DFT results

With DD-PBE0 on HSE06 geometries, we obtain for an O interstitial defect in β-Si3N4 (charge -1, spin 1/2, about Cs symmetry, nucleus: Si with 1 O at 1.76 Å and 4 N at 1.77 to 1.92 Å, 1.76 Å from the atom with the most spin) (remark: this charge is never the stable one; the isotropic part lacks core polarization) a ²⁹Si isotropic hyperfine coupling constant of 28.5 MHz and a silicon-29 dipolar hyperfine coupling constant (A∥ − A_iso)/2 of -0.52 MHz.

With ωB97X-D3(BJ), we obtain for gaseous MgCl(SH)⁻ (doublet, anion of: chloro(sulfanyl)magnesium) a harmonic wave number ν̃ of vibration 1 of 6 in order of increasing energy of 103 cm^-1, a harmonic wave number ν̃ of vibration 2 of 6 in order of increasing energy of 203 cm^-1, a harmonic wave number ν̃ of vibration 3 of 6 in order of increasing energy of 329 cm^-1, a harmonic wave number ν̃ of vibration 4 of 6 in order of increasing energy of 394 cm^-1, a harmonic wave number ν̃ of vibration 5 of 6 in order of increasing energy of 478 cm^-1 and a harmonic wave number ν̃ of vibration 6 of 6 in order of increasing energy of 2733 cm^-1.

Calculations on the reaction Cl* + H* → HCl(g) (recombinative desorption) at neighbouring atoms of two dimers in one row (Si-Cl and Si-H) on otherwise H-terminated Si(001)-(2×1) (2.36 nm² slab cell) with r2SCAN+rVV10 (remark: not checked against measurements) yield a reaction energy including product desorption of 3.16 eV.

With ωB97M(2)//PBE0-D3(BJ), we obtain for the gas-phase reaction PMe3 + HF → PMe2F + CH4 an enthalpy change of the reaction at 298 K of -65.0 kJ/mol.

With GGA-PBEsol, we obtain for a Mg atom occupying a Ni lattice site in CaF2-type NiSi2 (remark: not checked against measurements) a defect relaxation volume of 17.0 Å3, a formation energy sensitivity to equibiaxial tensile strain in the (001) plane, ∂E_form/∂ε of -97 meV/% and a strain derivative of the defect formation energy under uniaxial tension along [100] of -28 meV/%.

With r2SCAN+rVV10, we obtain for Mn_3 cluster on low-cristobalite SiO2(101) with 4.9 single silanol groups per square nanometre (remark: this method missed its lab check; reactions weren't searched for, so a lower one may exist) a ΔE (surface-bond-breaking vs lowest-energy intact configuration) of -1.99 eV.

Calculations on an N atom (in H4NSi3; bonded to 3 Si) of reacted trisilylamine (split into H4NSi3 (on Al and Ru) and 5 × H (on Ru)) on clean RuAl(110) (surface coverage 1.00 nm⁻²) with PBEsol ΔSCF on r2SCAN+rVV10 geometries (remark: not checked against measurements; other products may be lower) yield a N 1s BE shift from N with 3 bonded Si neighbors in SiH3(NSi2H6) vapor (WF of the adsorbate-free surface added) of -2.70 eV.

With LAK on r2SCAN geometries, we obtain for an O atom (bonded to 4 In at 2.13 to 2.30 Å) in amorphous In2O3 (defect-free, quenched sample 4) (remark: such values missed their lab check; a learned potential made the glass) a C_Q(¹⁷O) of -1.57 MHz.

Calculations on the gas-phase reaction FeCpEt(CO)2 → FeCpEt(CO) + CO with a collision-limit estimate on r2SCAN-D4//PBE0-D3(BJ) (remark: not checked against measurements; a ground state's spin is unsure) yield a log10 k_∞ (s⁻¹), upper bound, 200 °C of 0.1, a log10 k_∞ (s⁻¹), upper bound, 300 °C of 3.2 and a log10 k_∞ (s⁻¹), upper bound, 400 °C of 5.3.

Calculations on an interstitial O2 molecule in amorphous In-Ga-Zn oxide (In:Ga:Zn = 1:1:2) (vs. gas-phase O2, Fermi level set to the CB edge, site by a void, relaxed structure for q = 0: triplet O2, zero metal coordination on each O) with HSE (remark: a learned potential made the glass; not checked against measurements, and a related check on crystals missed; without dispersion; one site in one model) yield a formation energy in charge state 0 of 0.74 eV.

Calculations on the reaction AlClI2* → AlI2* + Cl* on Al-terminated θ-CuAl2(001) with harmonic transition-state theory on optB88-vdW//rev-vdW-DF2 (remark: the same calculation in rev-vdW-DF2 missed its lab check on barriers) yield a log10(k_f/s⁻¹) at 200 °C of 9.1, a log10(k_f/s⁻¹) at 300 °C of 9.7, a log10(k_f/s⁻¹) at 400 °C of 10.1, a log₁₀(k_−1/s⁻¹), reverse step, per site with θ = 1 for each reacting adsorbate, T = 300 °C of 9.0 and a reactive sticking coefficient at 300 °C (log10) of 0.0.

With HSE06 on r2SCAN+rVV10 geometries, we obtain for a freestanding HfO2 membrane with (001) faces and 6 cation layers, derived from the polar oIII polymorph (Pca2_1) (polar c axis, -3% in-plane biaxial strain, 1 OH⁻ on the P+ face and 1 H⁺ on the P− face per 25 Å²) (remark: this method missed its lab check; sensitive to the arrangement of H; the k-mesh can miss a band edge) an IE from the bulk valence band edge (P⁺ face) of 7.49 eV and an E_vac − E_VBM(bulk) at the negative polar surface of 8.02 eV.

Calculations on the gas-phase dissociation MoCp(allyl)(CO)⁺ → MoCp(CO) + allyl⁺ with ωB97M-V//ωB97X-D3(BJ) (remark: not checked against measurements; a ground state's spin is unsure) yield a dissociation energy (T = 0 K) of 5.21 eV.

Calculations on an In atom (bonded to 7 O at 2.08 to 2.60 Å) in amorphous In-Ga-Zn oxide (In:Ga:Zn = 1:2:1) (defect-free, quenched sample 2) with HSE06 on r2SCAN geometries (remark: such values missed their lab check, which had only other elements; a learned potential made the glass) yield a quadrupole coupling constant C_Q of ¹¹⁵In of 183 MHz.

With scalar-relativistic LDA, we obtain for a free pair of neutral lithium and magnesium atoms (lowest-lying state found, central collision (b = 0), energy in the centre-of-mass frame) (remark: not checked against measurements) a minimum approach distance at an energy of 1000 eV of 0.189 Å and a minimum approach distance at an energy of 3000 eV of 0.0979 Å.

Calculations on Ru-site Cu in amorphous Ru50Ti50 (mean across local environments, one per site) with r²SCAN (remark: not checked against measurements; a learned potential made the glass; sites were chosen for an easy hop of the host's atom) yield an E_bind to an adjacent Ru vacancy (> 0 for attraction) of -0.17 eV and a vacancy-mediated migration barrier into an adjacent Ru vacancy of 0.47 eV.